Simulation summary

Formula	Space group	System	Theory	Result
C$_{15}$H$_{26}$O$_{3}$S	P1	external pressure of 1.5 GPa	rVV10	longest O–X distance (X = first-shell neighbor) 1.550 angstrom; relative volume change -9.155 %
C$_{6}$H$_{4}$N$_{2}$O$_{4}$	P2$_{1}$/c	external pressure of 4.5 GPa	HSE06+D3	longest O–X distance (X = first-shell neighbor) 1.222 angstrom; relative volume change -15.90 %
Gd2S3-type Y$_{2}$O$_{3}$	-	uniaxial [010] strain of -2%	hybrid DFT (HSE06)	longest O–X distance (X = first-shell neighbor) 2.733 angstrom; mean ε$_{trans}$ 0.521 %
C$_{6}$H$_{16}$CoN$_{10}$O$_{8}$	P$\bar{1}$	biaxially strained by +2.4% in the (001) plane	HSE06+D3	longest O–X distance (X = first-shell neighbor) 1.264 angstrom